We ran r2SCAN on monoclinic CrYOTe2 (C2/m, No. 12) and found that its formation energy is -1.74 eV per atom. When orthorhombic Cu6Mg5Sc (Cmmm, No. 65) is calculated with r2SCAN, the (ρλ)_max (worst transport axis) is 15.6 ×10⁻¹⁶ Ω m².